We ran HSE06 (partly with r2SCAN force constants) + T-matrix and Boltzmann transport on a Ni-for-Al substitution in sapphire (aluminum(III) oxide) (+1 charge state, 1 × 10²⁰ defects per cm³, excluding scattering by free carriers, isotropic average) (remark: the same calculation in r2SCAN missed its lab check on dopants that give free carriers; the defect's scattering is probably a little low) and found that its relative lowering of the 300 K lattice thermal conductivity is 8.5 % and its thermal resistivity increment ΔW (300 K) is 2.5 m K/kW. We ran PBEsol (partly with r2SCAN force constants) + T-matrix and Boltzmann transport on a P-for-Al substitution in cubic aluminium arsenide (with 1 × 10²⁰ cm⁻³ of charge-neutral defects) (remark: the same calculation in r2SCAN missed its lab check; from a small supercell, whose images affect the defect strongly; the force constants are rough) and found that its relative lowering of the 300 K lattice thermal conductivity is 67 % and its thermal resistivity increment ΔW (300 K) is 28 m K/kW. We ran PBEsol (partly with r2SCAN force constants) + T-matrix and Boltzmann transport on a B-for-Si substitution in zincblende GeSi (F-43m, cubic) (ordered cell, defect charge -1, defect density 1e20 cm⁻³, scattering by free carriers not included) (remark: the same calculation in r2SCAN missed its lab check on dopants that give free carriers; the real, disordered material conducts heat much less well) and found that its relative lowering of the 300 K lattice thermal conductivity is 21 % and its thermal resistivity increment ΔW (300 K) is 2.4 m K/kW. We ran r2SCAN + T-matrix and Boltzmann transport on Si in an interstitial position in zincblende indium monophosphide (q = +2, defect density 1×10²⁰ cm⁻³, without phonon-carrier scattering) (remark: this method missed its lab check on dopants that give free carriers; the defect's scattering is probably a little low) and found that its relative lowering of the 300 K lattice thermal conductivity is 59 % and its thermal resistivity increment ΔW (300 K) is 23 m K/kW. We ran r2SCAN + T-matrix and Boltzmann transport on Mo on C's site in 3C-SiC (F-43m) (charge +2, Mo relaxed off the site, no free-carrier scattering, 1e20 defects/cm³) (remark: this method missed its lab check on dopants that give free carriers; the defect's scattering is probably a little low; may not be converged in the phonon mesh) and found that its relative lowering of the 300 K lattice thermal conductivity is 68 % and its thermal resistivity increment ΔW (300 K) is 4.2 m K/kW. When Cu on C's site in C (Fd-3m) (charge -1, 2 unpaired electrons, no free-carrier scattering, 1e20 defects/cm³) is calculated with PBEsol (partly with r2SCAN force constants) + T-matrix and Boltzmann transport (remark: the same calculation in r2SCAN missed its lab check on dopants that give free carriers; leaves out scattering by the defect's spin or reorientation; rough, as its spin state depends on the k-points), the relative lowering of the 300 K lattice thermal conductivity is 82 % and the thermal resistivity increment ΔW (300 K) is 2.0 m K/kW. When a Pt-for-In substitution in bixbyite diindium trioxide (Ia-3, cubic) (In(S6) site, q = +1, without phonon-carrier scattering, n_def = 1e20 cm⁻³) is calculated with r2SCAN + T-matrix and Boltzmann transport (remark: this method missed its lab check on dopants that give free carriers; the defect's scattering is probably a little low), the relative lowering of the 300 K lattice thermal conductivity is 6.1 % and the thermal resistivity increment ΔW (300 K) is 4.8 m K/kW. When H in an interstitial position in monoclinic hafnium(IV) oxide (P21/c, monoclinic) (+1 charge state, 1 × 10²⁰ defects per cm³, excluding scattering by free carriers, isotropic average) is calculated with r2SCAN + T-matrix and Boltzmann transport (remark: this method missed its lab check on dopants that give free carriers; the defect's scattering is probably a little low; the host's anharmonic force constants fit less well than usual), the relative lowering of the 300 K lattice thermal conductivity is 4.5 % and the thermal resistivity increment ΔW (300 K) is 3.6 m K/kW. When H in an interstitial position in wurtzite aluminium nitride (P63mc, hexagonal) (+1 charge state, 1 × 10²⁰ defects per cm³, excluding scattering by free carriers, isotropic average) is calculated with HSE06 (partly with r2SCAN force constants) + T-matrix and Boltzmann transport (remark: the same calculation in r2SCAN missed its lab check on dopants that give free carriers; the defect's scattering is probably a little low; rough, as an atom is too loosely held to be harmonic), the relative lowering of the 300 K lattice thermal conductivity is 61 % and the thermal resistivity increment ΔW (300 K) is 4.6 m K/kW. We ran PBEsol (partly with r2SCAN force constants) + T-matrix and Boltzmann transport on an As-for-O substitution in rocksalt magnesium monoxide (1 × 10²⁰ cm⁻³ neutral defects, each with 1 unpaired spin) (remark: the same calculation in r2SCAN missed its lab check; leaves out scattering by the defect's spin or reorientation; sensitive to a small gap between the defect's levels) and found that its relative lowering of the 300 K lattice thermal conductivity is 41 % and its thermal resistivity increment ΔW (300 K) is 13 m K/kW. We ran r2SCAN + T-matrix and Boltzmann transport on an O-for-Sb substitution in cubic aluminium antimonide (AlSb) (F-43m, cubic) (off-centre O configuration, q = -1, n_def = 1 × 10^20 cm^-3, phonon–electron scattering omitted) (remark: this method missed its lab check on dopants that give free carriers; the defect's scattering is probably a little low) and found that its relative lowering of the 300 K lattice thermal conductivity is 82 % and its thermal resistivity increment ΔW (300 K) is 74 m K/kW. We ran PBEsol (partly with r2SCAN force constants) + T-matrix and Boltzmann transport on a Ti-for-Ga substitution in rhombohedral IGZO (ZnInGaO4) (R3m, rhombohedral) (ordered host, defect charge +1, defect density 1E20/cm³, carrier scattering of phonons omitted, direction-averaged) (remark: the same calculation in r2SCAN missed its lab check on dopants that give free carriers; the defect's scattering is probably a little low; the real, disordered material conducts heat much less well; probably a little high, from the phonon mesh) and found that its relative lowering of the 300 K lattice thermal conductivity is 3.0 % and its thermal resistivity increment ΔW (300 K) is 1.3 m K/kW. We ran r2SCAN + T-matrix and Boltzmann transport on a Si-for-B substitution in zincblende boron monophosphide (F-43m, cubic) (q = +1, defect density 1×10²⁰ cm⁻³, without phonon-carrier scattering) (remark: this method missed its lab check on dopants that give free carriers) and found that its relative lowering of the 300 K lattice thermal conductivity is 38 % and its thermal resistivity increment ΔW (300 K) is 1.3 m K/kW. When a Zn-for-Sn substitution in rutile tin(IV) oxide (-2 charge state, 1 × 10²⁰ defects per cm³, excluding scattering by free carriers, isotropic average) is calculated with PBEsol (partly with r2SCAN force constants) + T-matrix and Boltzmann transport (remark: the same calculation in r2SCAN missed its lab check on dopants that give free carriers; the defect's scattering is probably a little low; the change in the bonds probably reaches beyond the atoms calculated), the relative lowering of the 300 K lattice thermal conductivity is 16 % and the thermal resistivity increment ΔW (300 K) is 5.0 m K/kW. When F on Si's site in diamond cubic Si (Fd-3m) (charge +1, F relaxed off the site, no free-carrier scattering, 1e20 defects/cm³) is calculated with HSE06 (partly with r2SCAN force constants) + T-matrix and Boltzmann transport (remark: the same calculation in r2SCAN missed its lab check on dopants that give free carriers; from a small supercell, whose images affect the defect strongly; rough, as an atom is too loosely held to be harmonic; rough, as it relaxed to another structure than r2SCAN's; that move may be an artifact of one k-point; rough, as its distortion may be an artifact of one k-point), the relative lowering of the 300 K lattice thermal conductivity is 82 % and the thermal resistivity increment ΔW (300 K) is 27 m K/kW. When a Zr-for-Ga substitution in monoclinic gallium sesquioxide (octahedrally coordinated Ga site, q = +1, defect density 1e20 cm⁻³, without phonon-carrier scattering, orientation-averaged) is calculated with HSE06 (partly with r2SCAN force constants) + T-matrix and Boltzmann transport (remark: the same calculation in r2SCAN missed its lab check on dopants that give free carriers; the defect's scattering is probably a little low; probably a little high, from the phonon mesh), the relative lowering of the 300 K lattice thermal conductivity is 10 % and the thermal resistivity increment ΔW (300 K) is 7.2 m K/kW. We ran r2SCAN + T-matrix and Boltzmann transport on a F-for-O substitution in tetragonal germanium(IV) oxide (+1 charge state, 1 × 10²⁰ defects per cm³, excluding scattering by free carriers, isotropic average) (remark: this method missed its lab check on dopants that give free carriers; the defect's scattering is probably a little low) and found that its relative lowering of the 300 K lattice thermal conductivity is 9.0 % and its thermal resistivity increment ΔW (300 K) is 1.8 m K/kW. We ran r2SCAN + T-matrix and Boltzmann transport on As on Al's site in zinc-blende AlP (F-43m) (neutral, 1e20 defects/cm³) (remark: this method missed its lab check) and found that its relative lowering of the 300 K lattice thermal conductivity is 65 % and its thermal resistivity increment ΔW (300 K) is 17 m K/kW. We ran PBEsol (partly with r2SCAN force constants) + T-matrix and Boltzmann transport on an Al-for-Ga substitution in wurtzite gallium mononitride (P63mc, hexagonal) (neutral defects, 1 × 10²⁰ cm⁻³, directionally averaged) (remark: the same calculation in r2SCAN missed its lab check) and found that its relative lowering of the 300 K lattice thermal conductivity is 27 % and its thermal resistivity increment ΔW (300 K) is 1.6 m K/kW. We ran PBEsol (partly with r2SCAN force constants) + T-matrix and Boltzmann transport on Si on B's site in cubic BAs (F-43m) (charge +1, no free-carrier scattering, 1e20 defects/cm³) (remark: the same calculation in r2SCAN missed its lab check on dopants that give free carriers) and found that its relative lowering of the 300 K lattice thermal conductivity is 78 % and its thermal resistivity increment ΔW (300 K) is 2.8 m K/kW. We ran r2SCAN + T-matrix and Boltzmann transport on P on O's site in wurtzite ZnO (P63mc) (neutral, 1 unpaired electron, 1e20 defects/cm³, averaged over directions) (remark: this method missed its lab check; leaves out scattering by the defect's spin or reorientation; the change in the bonds probably reaches beyond the atoms calculated) and found that its relative lowering of the 300 K lattice thermal conductivity is 41 % and its thermal resistivity increment ΔW (300 K) is 14 m K/kW. When a Sb-for-As substitution in cubic gallium monoarsenide (with 1 × 10²⁰ cm⁻³ of charge-neutral defects) is calculated with PBEsol (partly with r2SCAN force constants) + T-matrix and Boltzmann transport (remark: the same calculation in r2SCAN missed its lab check), the relative lowering of the 300 K lattice thermal conductivity is 19 % and the thermal resistivity increment ΔW (300 K) is 6.6 m K/kW. We ran HSE06 (partly with r2SCAN force constants) + T-matrix and Boltzmann transport on a C-for-Sb substitution in cubic gallium(III) antimonide (q = -1, defect density 1×10²⁰ cm⁻³, without phonon-carrier scattering) (remark: the same calculation in r2SCAN missed its lab check on dopants that give free carriers; the defect's scattering is probably a little low) and found that its relative lowering of the 300 K lattice thermal conductivity is 40 % and its thermal resistivity increment ΔW (300 K) is 16 m K/kW.